At the HISS level, NiGe3Se2Te2 (Cm) (on the lattice of SnGe3Se2Te2) (remark: doubtful) shows a calculated band gap E_g of 0.32 eV.
At the evGW0@r²SCAN level, Zn3SSe2 (I-4m2) (+0.8% biaxial strain in the (001) plane) shows a calculated band gap E_g of 2.99 eV.
According to HSE06, LiSrP (P-6m2) has a calculated band gap E_g of 1.44 eV.
At the PBEsol level, ThSrCl6 (R-3) (+2.25% shear strain between [11-20] and [0001]) shows a calculated band gap E_g of 4.79 eV.